Crystal & System & Functional & ⟨d(P–O)⟩ over 4 O neighbors of the defect P [Å] \\
\hline
hafnon (HfSiO$_{4}$) & substitutional P on the Si site next to substitutional Y on the Hf site (PSi–YHf), 0 charge state, C_2v configuration & HSE06 at r2SCAN's lattice & 1.535 \\